cadmium indium gallium sulfide (Cd₂InGa₃S₈) [C2] by r2SCAN+D3(BJ) (remark: doubtful: it includes the strain energy of another functional's geometry) → energy of mixing from CdIn2S4 and CdGa2S4 in the Ama2 structure -12.54 meV/atom